DFT results

Formula, System, Functional, Remark, Length of the new Si-Br bond in the product (shorter of two) [Å], Length of the new Si-Br bond in the product (longer of two) [Å]
mono-Br-terminated Si(100)-(2×1) (one Br bonded to each dimer atom), "etch step (*Si)2SiBr2 + Br2(g) → (*Si)SiBr3 + *SiBr (Br2 breaking the Si-Si back bond; once the site has reacted with 1 Br2), surface unit cell of 1.18 nm²", r2SCAN+rVV10, "a ligand bridges two atoms, which the equation doesn't show; includes the strain of a crowded layer; one ligand starts as a bridge to another atom; other bonds change too", 2.30, 2.31